Simulation summary

## Ag (Fm-3m, #225)
HSE06 hybrid DFT results
remark: not checked against measurements
Fermi surface area summed over both spins: 35.8 Å⁻²
mean Fermi velocity: 16.8 ×10⁵ m/s
density of states at the Fermi level: 0.233 states/(eV atom)

## hydrogen adatom layer on the Al3Sc(111) surface exposing both aluminum and scandium, supercell area of 1.16 nm²
rev-vdW-DF2 results
remark: the surface itself rearranges; at best metastable in rev-vdW-DF2
work function (20.7 per nm²): 4.31 eV

## monoclinic HfO2, Y on the Hf site, net spin moment: 1 μB for charge 0, 0 μB for charge -1
HISS results
remark: the same atoms are lower as another defect; such values missed their lab check
effective phonon energy (charge 0, along the 0/-1 configuration coordinate): 26 meV
relaxation energy (charge -1, from the geometry of charge 0): 1.47 eV
Huang Rhys factor (charge -1, from the geometry of charge 0): 46
effective phonon energy (charge -1, along the 0/-1 configuration coordinate): 28 meV
emission width at 0 K (electron capture at charge 0): 0.55 eV

## wurtzite GaN (P63mc, #186), O on the N site adjacent to a vacant Ga site, charge -1, spin 1/2, about C1 symmetry, nucleus: Ga with 4 N at 1.92 to 1.95 Å, 1.93 Å from the atom with the most spin
HSE06 hybrid DFT results
quadrupole coupling eQVzz/h of ⁶⁹Ga: -10.4 MHz
field-gradient asymmetry η: 0.88
net spin on the atom (in its Voronoi cell): -0.002 electrons
net s spin on the atom (in its PAW sphere): -0.005 electrons
net p spin on the atom (in its PAW sphere): -0.011 electrons
net d spin on the atom (in its PAW sphere): 0.010 electrons

## 2H-MoSe2 (space group P63/mmc) with Br replacing 1.56% of the Se atoms (5.0×10²⁰ cm⁻³), layered bulk crystal, periodic neutral dopants, pristine r2SCAN+rVV10 cell, no SOC
r2SCAN on r2SCAN+rVV10 geometries results
remark: the same calculation in HSE06 missed its lab check
calculated change in the band gap on doping (between the host-like band edges): -0.064 eV

## wurtzite Al0.67Sc0.33N with B on 16.7% of the cation sites, stress-free, one quasi-random Al24Sc16B8N48 cell, uniform polarization reversal through the layered hexagonal structure
HSE06 on r2SCAN+rVV10 geometries results
remark: not checked against measurements
switching barrier: 195.7 meV per formula unit

## (001)-oriented polar orthorhombic Hf0.5Zr0.5O2 (space group Pca2_1) between short-circuited (110)-oriented tungsten electrodes, 10 cation planes thick, ordered alloy, bcc W strained to fit the film, abrupt single-domain model, polarization counted from cubic fluorite, at the interface that the polarization points toward
r2SCAN+rVV10 results
remark: not checked against measurements
areal density of contacts from the film's O to the electrode's W: 8.8 per nm²
shortest length of contacts from the film's O to the electrode's W: 2.02 Å
mean length of contacts from the film's O to the electrode's W: 2.09 Å
areal density of contacts from the film's Zr to the electrode's W: 15.1 per nm²
shortest length of contacts from the film's Zr to the electrode's W: 2.82 Å
mean length of contacts from the film's Zr to the electrode's W: 3.26 Å

## a-SiN:H with 20 at.% H (Si44N62H26 model), one triplet O2 molecule, transition state at the bottleneck of one cell, ring of 7 Si and 7 N atoms, centered 1.27 Å from the nearest atom of the unperturbed glass, shortest contact O–H 1.76 Å
r2SCAN+rVV10 results
remark: the glass is a bond-switching model; the search can miss sites where the gas takes an electron or reacts; for the intact gas, which may also react with the glass; the gas is partly an ion, which semilocal DFT favours; some of the gas's spin passes to the glass
Bader charge of the molecule: -0.42 e
share of the free molecule's spin that stays on it: 0.77
bond length in the molecule: 1.281 Å
largest displacement of an atom of the glass: 0.90 Å
strain energy of the glass: 1.51 eV